[vdW-DF2] Hf2NbO8Ti in Cmm2, #35, +4.5% shear strain between [001] and [100]: magnetization M = 0.1 μ_B/atom
[PBE+U] AgFe2F7 in C2/c: mean atomic volume = 14 Å³/atom
[DFT (PBE)] Ba2SnPbO6 in P4/mmm: formation energy from the elements = -1.9 eV/atom
[DFT-LDA] BiN2OSb in Cc, #9, +1.8% shear strain between [010] and [001]: theoretical band gap = 0.4 eV
[GFN1-xTB (tight binding)] Mo2SSe3 in P-3m1, #164, -1.5% biaxial strain in the (0001) plane (remark: doubtful: it relaxed to a cell whose proportions differ from the given one's by over 8%): mean atomic volume = 19 Å³/atom
[r2SCAN meta-GGA] C6Mo3VW2 in P3m1, #156: ρ = 10.53 g/cm³, avg. NN distance r_NN = 2.177 Å, cell length a = 2.906 Å, unit-cell parameter c = 16.80 Å, mean distance between the vanadium site and the 6 closest atoms = 2.150 Å
[DFT (PBE)] Si2Bi2O in I4/mmm, at 1 GPa: mean atomic volume = 30 Å³/atom
[DFT (PBE)] B6Sb5N in P31m: ρ = 6.031 g/cm³, avg. NN distance r_NN = 1.973 Å, cell length a = 6.141 Å, unit-cell parameter c = 5.797 Å, mean distance between the antimony site and the 4 closest atoms = 2.313 Å